{"formula": "orthorhombic AlF₅H₂K₂O", "sg": "Cmcm, no. 63", "case": "Ge replacing Al, 1 in 4", "xc": "hybrid DFT (HSE06)", "energy of substitution [eV]": 6.98}
{"formula": "orthorhombic magnesium scandium tantalum oxide MgScTaO₅", "sg": "Amm2, no. 38", "case": "F replacing O (site 2 of 6), 1 in 30", "xc": "DFT (r2SCAN)", "energy of substitution [eV]": 1.78}
{"formula": "D022 Al₃Ti", "case": "Fe replacing Ti, 1 in 9", "xc": "r2SCAN+rVV10", "energy of substitution [eV]": 1.52}
{"formula": "tetragonal niobium nickel silicide NbNi₉Si₂", "sg": "P4/mmm, no. 123", "case": "Pd replacing Ni (site 1 of 4), 1 in 36", "xc": "PET-OMat-S (machine-learned potential)", "energy of substitution [eV]": 0.36}
{"formula": "orthorhombic Pt-Ag compound PtAg", "sg": "Pmmn, no. 59", "case": "Au replacing Ag, 1 in 16", "xc": "DFT (PBEsol)", "energy of substitution [eV]": 0.06}
{"formula": "tetragonal In₃NSb₂", "sg": "I4̄m2, no. 119", "case": "Sn replacing In (next to 4 Sb), 1 in 15", "xc": "DFT (PBEsol)", "energy of substitution [eV]": 0.12}
{"formula": "chalcopyrite MgSiAs2", "sg": "I-42d", "case": "Pd substituting for Mg, 1 in 16", "xc": "SevenNet-l3i5 (machine-learned potential)", "energy of substitution [eV]": 1.04}
{"formula": "trigonal Mg-Rh-Pd compound Mg₆Rh₂Pd", "sg": "P3̄m1, no. 164", "case": "Zn replacing Mg (next to 3 Mg, 1 Pd and 3 Rh), 1 in 24", "xc": "DFT (r2SCAN)", "energy of substitution [eV]": -0.15}
{"formula": "Ir6InAl", "sg": "P4/mmm", "case": "Au substituting for Ir (next to 4 In and 8 Ir), 1 in 24", "xc": "r2SCAN-L", "remark": "doubtful: it includes the strain energy of another functional's geometry", "energy of substitution [eV]": 0.21}
{"formula": "hexagonal Ba-Pt-Cu compound BaPtCu", "sg": "P6̄m2, no. 187", "case": "Au replacing Pt, 1 in 8", "xc": "hybrid DFT (HSE06)", "energy of substitution [eV]": 0.06}
{"formula": "TiRu4Ge3", "sg": "I4/mmm", "case": "Sc substituting for Ti, 1 in 4", "xc": "DFT (PBEsol)", "energy of substitution [eV]": -0.01}
{"formula": "Hf3S5Te", "sg": "P3m1", "case": "As substituting for S (site 3 of 5), 1 in 20", "xc": "HSE06+D3(BJ)", "energy of substitution [eV]": 2.88}
{"formula": "FeAl6", "sg": "Cmcm", "case": "Ta substituting for Al (site 2 of 3), 1 in 24", "xc": "PET-MAD-S 1.6 (machine-learned potential)", "energy of substitution [eV]": 0.21}
{"formula": "monoclinic Pt-Ni-Cu-Al compound Pt₃Ni₂CuAl₆", "sg": "P2/m, no. 10", "case": "Au replacing Ni, 1 in 4", "xc": "SOGGA", "remark": "doubtful: it includes the strain energy of another functional's geometry", "energy of substitution [eV]": 0.73}
{"formula": "tetragonal Sc-Zn-Ga compound Sc₂ZnGa", "sg": "P4/mmm, no. 123", "case": "Al replacing Ga, 1 in 8", "xc": "r2SCAN+SOC", "energy of substitution [eV]": 0.39}
{"formula": "monoclinic Cd₇Se₅Te₃Zn", "sg": "Pm, no. 6", "case": "P replacing Se (site 2 of 5), 1 in 10", "xc": "hybrid DFT (HSE06)", "remark": "doubtful: it includes the strain energy of another functional's geometry", "energy of substitution [eV]": 2.42}
{"formula": "tetragonal vanadium antimonide V₅Sb₄", "sg": "I4/m, no. 87", "case": "W replacing vanadium (12-fold site), 1 in 15", "xc": "DFT (PBEsol)", "energy of substitution [eV]": 0.18}
{"formula": "hexagonal lanthanum palladium silicide La₂PdSi₃", "sg": "P6/mmm, no. 191", "case": "As replacing Si, 1 in 12", "xc": "MS-B86bl", "remark": "doubtful: it includes the strain energy of another functional's geometry", "energy of substitution [eV]": -0.39}
{"formula": "rock-salt CHf", "case": "Pd replacing Hf, 1 in 16", "xc": "optB88-vdW", "remark": "doubtful: it includes the strain energy of another functional's geometry", "energy of substitution [eV]": 5.41}
{"formula": "hexagonal Zr-Rh-Bi compound Zr₆RhBi₂", "sg": "P6̄2m, no. 189", "case": "Ag replacing Bi, 1 in 6", "xc": "DFT (PBEsol)", "energy of substitution [eV]": 1.62}
{"formula": "Mg4LaY", "sg": "F-43m", "case": "Ag substituting for Mg, 1 in 32", "xc": "DFT (r2SCAN)", "energy of substitution [eV]": -0.27}
{"formula": "tetragonal Ba-Ga-Bi compound Ba₂GaBi₅", "sg": "I4mm, no. 107", "case": "In replacing Ga, 1 in 4", "xc": "optB88-vdW", "remark": "doubtful: it includes the strain energy of another functional's geometry", "energy of substitution [eV]": -0.24}
{"formula": "Ca2Ir2O7", "sg": "I41/amd", "case": "N substituting for O (next to 2 Ir), 1 in 28", "xc": "DFT (PBEsol)", "energy of substitution [eV]": 2.23}
{"formula": "In2Ga3As3Sb2", "sg": "Cm", "case": "Ge substituting for As (site 1 of 3), 1 in 9", "xc": "DFT (r2SCAN)", "remark": "doubtful", "energy of substitution [eV]": 0.94}